{"formula": "NaNdFeWO6(001) surface", "sg": "P2_1", "xc": "r2SCAN", "remark": "may be polar", "surface energy [J/m2]": 1.07}
{"formula": "Sr3Bi2O(110) surface", "sg": "Cmcm", "xc": "r2SCAN", "surface energy [J/m2]": 0.52}
{"formula": "In3GaTe4(321) surface", "sg": "I-42m", "xc": "RPBE", "surface energy [J/m2]": 0.07}
{"formula": "Pr2SiN3", "sg": "Cmce", "case": "(021) surface", "xc": "r2SCAN", "surface energy [J/m2]": 1.03}
{"formula": "Zn2Mn2Nb2O9(01-14) surface", "sg": "P-3c1", "xc": "r2SCAN", "surface energy [J/m2]": 0.99}
{"formula": "Mg13In3", "sg": "Amm2", "case": "(101) surface", "xc": "r2SCAN", "surface energy [J/m2]": 0.63}
{"formula": "La2AuP2O", "sg": "C2/m", "case": "(10-1) surface", "xc": "r2SCAN", "surface energy [J/m2]": 0.81}
{"formula": "Hf4C2N(100) surface", "sg": "C2/m", "xc": "r2SCAN", "surface energy [J/m2]": 2.55}
{"formula": "antiperovskite Pr3InN", "sg": "Pm-3m", "case": "(210) surface", "xc": "r2SCAN", "surface energy [J/m2]": 1.20}
{"formula": "ScAu2", "sg": "I4/mmm", "case": "(211) surface", "xc": "r2SCAN+rVV10", "surface energy [J/m2]": 1.79}
{"formula": "Zr2Ni3(151) surface", "sg": "Fdd2", "case": "spin-restricted", "xc": "r2SCAN", "surface energy [J/m2]": 2.01}
{"formula": "Er4CuS3(201) surface", "sg": "Cmmm", "xc": "r2SCAN", "surface energy [J/m2]": 0.83}